orthorhombic Ba4NiSbO8 (Cmmm, No. 65) was studied in PBEsol, where its heat of formation equals -2.25 eV/atom.